Task: estimate the PBEsol on r²SCAN+rVV10 geometries result for rutile TiO2 with 4 Al for Ti and 4 Sb for Ti in 8 formula units (lowest arrangement found, stress-free, space group P-421m, the ideal rutile cell's axes a ≤ b) (remark: not checked against measurements).
Answer: mean Born effective charge of O along a -1.96 e, mean Born effective charge of O along b -1.96 e and mean Born effective charge of O along c -2.07 e

Q: What does optB86b-vdW give for a 5-layer stack of MoS2 in AbA BcB CaC BcB AbA stacking (sites lettered from the bottom, anions in capitals) (remark: not checked against measurements)?
A: The mean electrostatic potential at layer 2's atoms minus layer 1's (from the bottom) is -50.5 mV, the mean electrostatic potential at layer 3's atoms minus layer 2's (from the bottom) is -58.0 mV, the mean electrostatic potential at layer 4's atoms minus layer 3's (from the bottom) is 58.0 mV and the mean electrostatic potential at layer 5's atoms minus layer 4's (from the bottom) is 50.5 mV.

Q: What does r2SCAN give for zinc blende GaN with Mg on 4.17% of the cation sites and Si on 4.17% of the cation sites (stress-free, one quasi-random Ga44Mg2Si2N48 cell) (remark: not checked against measurements)?
A: The lattice constant a is 4.492 Å.

Task: estimate the RPBE//r²SCAN+rVV10 result for the reaction Hf* + TiF4(g) → [1 Ti in Hf's place]* + HfF4(g) at a top Hf atom (originally bonded to 5 O) on uncovered amorphous HfO$_2$ surface (1.19 nm² supercell) (remark: not checked against measurements; one patch of a glass that a learned potential made).
Answer: reaction energy of the conversion 0.19 eV

Q: What does rev-vdW-DF2 give for the band of the C-O stretch of CO bonded to Mo (the higher in wavenumber of 2 such; one mode per cell) at the reacting site after the step Mo(CO)6 → Mo(CO)5* + CO on β-Si$_3$N$_4$(0001) covered with NH$_2$ (6.0 nm⁻²) and NH (6.0 nm⁻²) (1.5 nm² surface cell) (remark: such values missed their lab check in r2SCAN+rVV10; the product may have lower forms)?
A: The harmonic wavenumber is 2063 cm-1.

Task: estimate the r²SCAN-D4//ωB97X-D3(BJ) result for gaseous Sb(NH2) (name: amidoantimony) (remark: not checked against measurements).
Answer: anion vertical detachment energy 0.92 eV

Q: What does r2SCAN give for H at an interstitial site in titanium trialuminide (TiAl$_3$) (I4/mmm, No. 139) (energetically preferred site, H with 1 Ti and 4 Al neighbors, referenced to H$_2$ gas) (remark: not checked against measurements)?
A: The solution energy (without zero-point energy) is 0.14 eV and the solution energy (with zero-point energy) is 0.18 eV.

Task: estimate the LC-ωPBE-D3(BJ)/SMD//B3LYP-D4 result for the aqueous cleavage of the As-O bond of As(OH)2-OAs(OH)2 (a cluster model of the native oxide of a III-V compound of As) by F⁻ (associative pathway, 3 additional explicit waters, etchant concentration 1 mol/L) (remark: this method missed its lab check).
Answer: Gibbs energy barrier at 25 °C (largest rise from the reactants or any minimum reached first) 67.7 kJ/mol and log10 of the Eyring rate per bond in s⁻¹ (25 °C, 1 mol/L of etchant) 0.9